Computed values

| Formula | Space group | Functional | Remark | ΔEf [eV atom⁻¹] | observed |
|---|---|---|---|---|---|
| rhombohedral Sn6SiC3 | No. 160 | rev-vdW-DF2 | - | 0.42 | - |
| orthorhombic Re2SeTe3 | No. 44 | PBE | doubtful: it includes the strain energy of another functional's geometry | 0.16 | - |
| orthorhombic AuCdSn8 | No. 21 | PET-OMat-S (machine-learned potential) | - | 0.00 | - |
| trigonal HfSn4S10 | No. 164 | rVV10 | - | -0.74 | - |
| RbKAl2F8 | Cmmm | LDA | - | -3.59 | - |
| rhombohedral Nb4CrCN4 | No. 160 | PET-OMat-S (machine-learned potential) | - | -0.76 | - |
| orthorhombic CoFeB2 | No. 38 | SevenNet-l3i5 (machine-learned potential) | - | -0.40 | - |
| tetragonal SrMn2F8 | No. 97 | PBE+U | - | -3.14 | - |
| tetragonal CdCoO2 | No. 123 | SCAN | not the ground state; doubtful: it includes the strain energy of another functional's geometry | -1.02 | - |
| TiO2(B) | No. 12 | PBE | - | -3.08 | TiO2 (phase not stated): formation enthalpy -3.151 eV/atom (298 K) |
| cubic CsCu3HfSe4 | No. 215 | MACE-MPA-0 (machine-learned potential) | - | -0.57 | - |
| monoclinic Ga2AlBAs4 | No. 6 | PBEsol | - | -0.14 | - |